Relaxed structures from a DFT study of these cases:
- an S vacancy with added NH near the interface of amorphous SiO2 on monolayer MoS2
- an S vacancy near the interface of amorphous SiO2 on monolayer MoS2

They can include metastable forms and reference structures, such as a clean host or a free molecule. Learned potentials proposed many of the starting structures, and made any amorphous part.

A periodic cell (H9Mo16NO86S31Si41, charge +2), relaxed in r2SCAN+rVV10:
184
Lattice="12.6898 0 0 0 10.9897 0 0 0 22.2049" pbc="T T T"
S 2.44 2.696 1.29
S 5.614 2.691 1.509
S 8.771 2.697 1.524
S 11.93 2.694 1.488
S 4.031 5.437 1.501
S 7.191 5.442 1.515
S 10.34 5.452 1.506
S 2.436 8.172 1.531
S 5.597 8.178 1.53
S 8.774 8.203 1.525
S 11.941 8.193 1.531
S 0.844 10.926 1.516
S 4.016 10.917 1.506
S 7.181 10.932 1.529
S 10.353 10.932 1.519
S 0.841 5.45 1.555
Mo 0.916 1.831 3.006
Mo 3.947 1.81 3.015
Mo 2.47 4.415 3.008
Mo 7.189 1.78 3.076
Mo 10.362 1.777 3.068
Mo 5.608 4.521 3.066
Mo 8.769 4.529 3.077
Mo 11.896 4.509 3.056
Mo 4.012 7.248 3.081
Mo 0.842 7.312 3.09
Mo 7.193 7.269 3.072
Mo 10.355 7.275 3.08
Mo 2.437 10.011 3.072
Mo 5.586 10.017 3.079
Mo 8.765 10.023 3.085
Mo 11.947 10.027 3.077
N 2.443 2.661 3.943
S 0.856 5.383 4.526
S 5.565 2.684 4.598
S 8.779 2.695 4.631
S 11.981 2.686 4.574
S 4.005 5.379 4.613
S 7.186 5.439 4.634
S 10.342 5.444 4.635
S 2.442 8.194 4.646
S 5.603 8.174 4.625
S 8.766 8.186 4.64
S 11.934 8.206 4.643
S 7.173 10.94 4.64
S 10.355 10.941 4.625
S 0.867 10.987 4.599
S 3.994 10.976 4.602
H 0.813 5.319 5.883
O 11.165 1.478 7.08
O 4.568 9.555 7.317
H 4.408 8.608 7.37
H 10.766 0.703 7.491
O 9.619 9.117 7.638
O 11.028 4.071 7.655
H 10.174 8.319 7.658
O 0.663 2.823 7.917
O 11.2 6.736 7.923
O 7.151 9.864 7.952
Si 11.72 2.657 8.053
H 11.991 7.164 8.272
Si 5.62 10.114 8.437
O 5.28 0.687 8.637
Si 10.864 5.318 8.703
Si 8.38 9.093 8.693
O 3.11 2.172 8.848
O 7.995 7.577 9.095
Si 1.562 2.364 9.219
O 9.332 5.339 9.192
O 5.521 3.151 9.437
Si 4.574 1.855 9.501
O 6.621 5.424 9.495
O 11.39 2.289 9.604
O 0.902 0.942 9.71
O 12.002 5.123 9.822
Si 8.037 6.134 9.8
O 5.487 9.294 9.81
O 8.733 9.867 10.056
Si 5.547 4.518 10.301
O 4.058 5.135 10.266
Si 12.132 1.092 10.436
O 1.321 3.462 10.399
O 11.174 10.782 10.357
O 1.651 6.057 10.451
O 3.684 7.652 10.679
Si 0.599 4.868 10.77
Si 9.679 10.728 11.014
O 9.097 1.258 11.108
O 4.424 1.542 11.077
Si 3.144 6.198 11.061
Si 4.518 8.956 11.051
O 3.456 10.152 11.276
O 8.152 6.097 11.409
O 5.881 4.375 11.884
O 12.432 1.478 11.976
O 10.588 5.978 12.018
Si 3.743 0.517 12.125
O 9.144 3.677 12.177
O 0.207 4.994 12.346
O 6.978 2.149 12.424
Si 8.602 2.158 12.37
Si 9.165 5.296 12.381
O 5.461 8.768 12.354
O 0.74 10.088 12.505
O 9.718 10.098 12.509
O 2.358 1.167 12.628
O 3.128 5.978 12.67
O 12.548 7.618 12.767
Si 0.836 0.682 12.874
Si 11.902 6.147 12.947
Si 6.065 3.31 13.086
O 4.764 0.101 13.316
Si 0.706 8.793 13.473
Si 5.786 9.842 13.537
O 7.306 10.354 13.5
O 9.085 1.341 13.703
O 4.654 2.815 13.723
O 2.23 8.252 13.696
Si 8.861 10.709 13.764
O 8.882 5.605 13.93
Si 2.784 6.764 14.049
O 0.456 0.904 14.419
O 6.893 3.907 14.356
O 11.415 6.024 14.488
O 1.599 6.049 14.921
O 4.149 6.851 14.93
O 5.549 9.12 14.95
O 0.071 9.309 14.889
Si 9.904 6.053 15.095
O 9.369 10.085 15.149
Si 4.069 2.877 15.244
O 2.858 3.913 15.293
O 9.311 7.478 15.571
Si 0.27 10.772 15.573
O 3.538 1.433 15.731
Si 4.83 7.991 15.849
Si 6.789 3.67 15.957
Si 1.806 4.877 16.029
O 5.221 3.404 16.268
O 9.928 5.003 16.324
Si 9.246 8.929 16.265
O 7.642 2.359 16.423
O 11.735 0.267 16.471
O 0.522 3.98 16.497
O 1.604 10.758 16.481
O 3.675 8.724 16.72
O 7.373 4.916 16.827
O 5.941 7.431 16.91
Si 2.666 0.88 16.973
O 7.868 9.187 17.107
O 10.53 8.955 17.239
O 2.4 5.537 17.402
Si 8.854 4.915 17.529
O 9.611 1.109 17.67
O 1.906 2.094 17.726
Si 11.183 0.854 17.861
Si 8.372 2.111 17.86
Si 0.62 3.083 17.87
O 3.638 0.115 18.014
Si 6.682 8.45 17.956
Si 3.86 9.503 18.127
O 11.989 2.219 18.217
O 8.967 3.541 18.377
O 9.168 6.157 18.496
O 5.447 9.359 18.551
H 6.708 0.884 18.744
O 12.689 8.492 18.72
Si 11.179 9.1 18.702
O 7.33 1.579 18.98
Si 2.095 5.29 18.989
O 11.341 10.698 19.025
O 0.957 4.117 19.08
O 2.719 8.911 19.118
H 4.034 4.256 19.347
O 7.43 7.862 19.271
Si 8.905 7.268 19.632
Si 1.335 8.212 19.614
O 1.547 6.619 19.722
O 10.13 8.342 19.708
O 3.452 4.886 19.781
O 8.848 6.596 21.115
O 1.026 8.764 21.127
H 8.216 5.876 21.195
H 0.835 9.707 21.168

A periodic cell (H9Mo16NO86S31Si41, charge +2), relaxed in r2SCAN+rVV10:
184
Lattice="12.6898 0 0 0 10.9897 0 0 0 22.2049" pbc="T T T"
S 2.436 2.746 1.424
S 11.942 2.739 1.529
S 0.852 5.501 1.53
S 4.021 5.497 1.546
S 0.844 10.978 1.543
S 4.024 10.982 1.544
S 5.612 2.739 1.551
S 8.774 2.735 1.574
S 7.19 5.488 1.571
S 10.355 5.495 1.557
S 2.445 8.23 1.571
S 5.6 8.243 1.573
S 8.775 8.245 1.575
S 11.95 8.235 1.571
S 7.185 10.984 1.58
S 10.358 10.977 1.566
Mo 0.888 1.856 3.042
Mo 2.429 4.526 3.048
Mo 7.18 1.827 3.124
Mo 10.376 1.823 3.11
Mo 3.972 1.854 3.053
Mo 5.592 4.567 3.104
Mo 8.779 4.57 3.117
Mo 11.957 4.575 3.081
Mo 0.855 7.315 3.105
Mo 4.014 7.313 3.119
Mo 7.189 7.323 3.115
Mo 10.36 7.319 3.116
Mo 2.434 10.075 3.1
Mo 5.589 10.081 3.123
Mo 8.772 10.068 3.127
Mo 11.957 10.074 3.111
N 2.427 2.745 4.136
S 0.87 0.051 4.636
S 3.986 0.054 4.641
S 5.544 2.739 4.647
S 12.01 2.751 4.608
S 0.875 5.444 4.633
S 3.981 5.44 4.645
S 10.371 10.983 4.649
S 7.178 0 4.675
S 8.788 2.737 4.667
S 7.182 5.48 4.66
S 10.379 5.479 4.653
S 2.432 8.243 4.662
S 5.599 8.237 4.661
S 8.774 8.229 4.666
S 11.962 8.235 4.66
H 2.413 2.74 5.155
O 11.144 1.441 7.084
O 4.534 9.509 7.35
H 10.757 0.668 7.511
H 4.319 8.579 7.469
O 10.995 4.035 7.648
O 9.596 9.095 7.62
H 10.166 8.307 7.671
O 0.648 2.778 7.89
O 11.125 6.716 7.872
O 7.128 9.842 7.934
Si 11.705 2.632 8.041
H 12.029 7.032 7.979
Si 5.604 10.097 8.439
O 5.265 0.675 8.605
Si 10.841 5.302 8.672
Si 8.361 9.079 8.681
O 3.096 2.159 8.819
O 7.975 7.567 9.096
Si 1.549 2.35 9.201
O 9.316 5.33 9.182
O 5.509 3.131 9.423
Si 4.558 1.838 9.479
O 6.606 5.409 9.483
O 11.387 2.275 9.598
O 0.901 0.929 9.714
O 11.996 5.13 9.779
Si 8.022 6.12 9.793
O 5.497 9.314 9.836
O 8.722 9.865 10.034
Si 5.534 4.498 10.287
O 4.042 5.109 10.252
Si 12.126 1.08 10.433
O 1.31 3.465 10.364
O 1.647 6.059 10.431
O 11.166 10.772 10.353
Si 0.588 4.872 10.733
O 3.707 7.63 10.651
O 4.401 1.513 11.05
Si 3.139 6.186 11.041
Si 9.667 10.717 11.002
O 9.086 1.247 11.098
Si 4.515 8.94 11.057
O 3.436 10.121 11.284
O 8.133 6.079 11.403
O 5.87 4.357 11.869
O 12.422 1.471 11.973
O 10.572 5.964 12.002
Si 3.728 0.498 12.113
O 9.132 3.663 12.172
O 0.195 4.989 12.31
O 6.967 2.133 12.416
Si 8.591 2.144 12.361
Si 9.151 5.283 12.373
O 5.445 8.747 12.368
O 0.724 10.079 12.496
O 9.697 10.081 12.495
O 2.347 1.154 12.621
O 3.123 5.973 12.652
O 12.531 7.608 12.754
Si 0.825 0.672 12.869
Si 11.89 6.134 12.925
Si 6.056 3.298 13.075
O 4.759 0.096 13.3
Si 0.69 8.781 13.46
Si 5.77 9.833 13.541
O 7.293 10.335 13.51
O 9.075 1.325 13.693
O 4.645 2.803 13.712
O 2.215 8.241 13.681
Si 8.851 10.694 13.757
O 8.875 5.591 13.923
Si 2.773 6.754 14.031
O 6.882 3.901 14.342
O 0.446 0.892 14.413
O 11.409 6.002 14.469
O 1.588 6.032 14.899
O 4.135 6.844 14.917
O 0.059 9.295 14.878
O 5.515 9.127 14.959
Si 9.902 6.04 15.085
O 9.37 10.073 15.139
Si 4.062 2.866 15.233
O 2.845 3.895 15.278
O 9.315 7.468 15.559
Si 0.264 10.755 15.564
O 3.54 1.42 15.724
Si 4.81 7.979 15.846
Si 6.781 3.666 15.944
Si 1.794 4.863 16.01
O 5.211 3.403 16.255
O 9.926 5 16.323
Si 9.244 8.917 16.256
O 7.63 2.351 16.407
O 11.735 0.248 16.47
O 0.51 3.967 16.481
O 1.605 10.738 16.462
O 3.652 8.694 16.73
O 7.37 4.909 16.816
O 5.93 7.419 16.898
Si 2.66 0.865 16.96
O 7.861 9.172 17.09
O 10.523 8.942 17.237
O 2.39 5.525 17.38
Si 8.849 4.905 17.525
O 9.602 1.098 17.647
O 1.892 2.075 17.708
Si 8.362 2.098 17.842
Si 11.172 0.844 17.851
Si 0.61 3.07 17.854
Si 6.673 8.439 17.941
O 3.629 0.1 18.005
Si 3.849 9.489 18.127
O 11.977 2.211 18.206
O 8.958 3.526 18.364
O 9.159 6.136 18.508
O 5.439 9.348 18.539
H 6.696 0.871 18.718
O 12.681 8.493 18.728
Si 11.169 9.094 18.701
O 7.321 1.56 18.96
Si 2.089 5.278 18.967
O 11.322 10.693 19.021
O 0.953 4.103 19.062
O 2.71 8.909 19.13
H 4.038 4.258 19.31
O 7.421 7.852 19.256
Si 8.893 7.26 19.631
Si 1.328 8.199 19.616
O 1.539 6.606 19.701
O 10.121 8.333 19.705
O 3.45 4.876 19.754
O 8.826 6.613 21.125
O 1.023 8.726 21.14
H 8.184 5.902 21.213
H 0.855 9.671 21.2

A periodic cell (H9Mo16NO86S31Si41), relaxed in HSE06+D3(BJ):
184
Lattice="12.6898 0 0 0 10.9897 0 0 0 22.2049" pbc="T T T"
S 2.317 2.791 1.425
S 0.726 0.036 1.532
S 3.905 0.039 1.529
S 5.498 2.782 1.53
S 11.832 2.782 1.523
S 0.738 5.541 1.529
S 3.903 5.532 1.532
S 7.083 5.53 1.548
S 10.253 5.536 1.548
S 7.074 0.037 1.554
S 10.25 0.03 1.552
S 8.666 2.777 1.553
S 2.329 8.274 1.577
S 5.489 8.281 1.557
S 8.67 8.29 1.558
S 11.835 8.279 1.561
Mo 0.778 1.896 3.026
Mo 3.86 1.899 3.026
Mo 2.319 4.565 3.034
Mo 7.069 1.868 3.087
Mo 10.262 1.866 3.083
Mo 5.484 4.61 3.071
Mo 8.671 4.61 3.085
Mo 11.846 4.616 3.064
Mo 3.903 7.346 3.089
Mo 0.737 7.353 3.09
Mo 7.085 7.362 3.084
Mo 10.252 7.364 3.093
Mo 2.319 10.128 3.078
Mo 5.479 10.127 3.086
Mo 8.659 10.11 3.093
Mo 11.845 10.119 3.089
N 2.317 2.784 4.112
S 7.066 0.043 4.628
S 10.248 0.034 4.613
S 0.755 0.091 4.607
S 3.875 0.101 4.599
S 5.439 2.782 4.603
S 8.67 2.779 4.624
S 11.893 2.793 4.579
S 0.756 5.487 4.607
S 3.878 5.482 4.606
S 7.074 5.523 4.615
S 10.26 5.521 4.614
S 2.321 8.286 4.621
S 5.491 8.272 4.604
S 8.661 8.275 4.628
S 11.845 8.279 4.628
H 2.307 2.78 5.125
H 4.894 8.914 6.71
O 11.191 1.365 7.096
H 11.861 6.689 7.208
O 4.633 9.632 7.294
H 10.806 0.568 7.462
O 11.024 3.961 7.666
H 10.242 8.321 7.697
O 9.705 9.126 7.737
O 11.086 6.637 7.772
O 0.681 2.721 7.896
Si 11.737 2.558 8.025
O 7.208 9.846 7.995
Si 5.668 10.102 8.43
Si 10.877 5.261 8.626
O 5.335 0.661 8.739
Si 8.433 9.076 8.728
O 3.133 2.132 8.862
O 8.043 7.561 9.13
Si 1.578 2.32 9.199
O 9.38 5.318 9.218
Si 4.592 1.841 9.527
O 5.526 3.143 9.454
O 6.672 5.391 9.494
O 11.434 2.226 9.599
O 0.951 0.901 9.742
O 12.029 5.131 9.749
Si 8.084 6.108 9.795
O 5.497 9.252 9.787
O 8.751 9.843 10.11
O 1.331 3.45 10.349
Si 5.579 4.514 10.295
O 4.112 5.166 10.266
Si 12.173 1.052 10.44
O 1.688 6.035 10.431
O 11.211 10.745 10.409
Si 0.612 4.861 10.695
O 3.679 7.661 10.753
Si 4.55 8.954 11.037
Si 9.712 10.703 11.041
O 9.14 1.237 11.135
O 4.422 1.57 11.112
Si 3.162 6.189 11.058
O 3.506 10.161 11.279
O 8.168 6.057 11.411
O 5.9 4.36 11.882
O 12.474 1.449 11.98
O 10.602 5.974 11.996
Si 3.775 0.513 12.139
O 9.2 3.657 12.199
O 0.214 4.982 12.277
O 5.516 8.784 12.33
Si 8.648 2.145 12.382
O 7.029 2.154 12.432
Si 9.195 5.278 12.372
O 0.786 10.058 12.514
O 9.737 10.084 12.542
O 2.389 1.131 12.678
O 3.133 5.931 12.664
O 12.564 7.6 12.75
Si 0.864 0.651 12.88
Si 11.926 6.125 12.901
Si 6.105 3.308 13.082
O 4.797 0.089 13.323
Si 0.73 8.757 13.466
Si 5.814 9.832 13.532
O 7.329 10.351 13.54
O 9.113 1.33 13.721
O 4.713 2.788 13.734
O 2.236 8.193 13.705
Si 8.884 10.702 13.786
O 8.922 5.593 13.92
Si 2.802 6.711 14.04
O 6.92 3.923 14.348
O 0.443 0.867 14.412
O 11.454 5.989 14.446
O 1.64 5.982 14.925
O 4.173 6.815 14.905
O 5.553 9.085 14.926
O 0.098 9.271 14.879
Si 9.955 6.046 15.071
Si 4.127 2.851 15.247
O 9.391 10.083 15.169
O 2.872 3.829 15.258
O 9.379 7.48 15.526
Si 0.318 10.727 15.562
O 3.652 1.403 15.766
Si 4.849 7.953 15.826
Si 6.824 3.683 15.947
Si 1.848 4.801 16.018
O 5.256 3.438 16.257
O 9.977 5.018 16.312
Si 9.276 8.907 16.263
O 7.657 2.36 16.401
O 1.699 10.711 16.388
O 11.825 0.202 16.51
O 0.559 3.918 16.49
O 3.7 8.671 16.708
O 7.431 4.915 16.813
O 5.965 7.387 16.871
Si 2.728 0.823 16.954
O 7.88 9.131 17.077
O 10.537 8.932 17.251
O 2.476 5.427 17.377
Si 8.909 4.909 17.521
O 9.661 1.111 17.569
O 1.928 2.013 17.689
Si 8.424 2.098 17.816
Si 11.211 0.819 17.858
Si 0.663 3.019 17.861
Si 6.702 8.391 17.931
O 3.663 0.046 18.009
Si 3.88 9.435 18.124
O 12.024 2.179 18.209
O 9.024 3.519 18.33
O 9.216 6.128 18.503
O 5.47 9.295 18.526
O 0 8.503 18.707
Si 11.177 9.083 18.724
H 6.839 0.807 18.767
O 7.411 1.553 18.948
Si 2.136 5.239 18.966
O 11.288 10.683 19.03
O 1.031 4.04 19.062
O 2.745 8.838 19.1
O 7.444 7.798 19.234
H 3.991 4.14 19.56
O 1.529 6.582 19.587
Si 1.331 8.182 19.59
Si 8.915 7.224 19.65
O 10.133 8.303 19.7
O 3.476 4.908 19.805
O 0.968 8.759 21.045
O 8.842 6.585 21.121
H 8.048 6.126 21.4
H 1.609 8.65 21.755
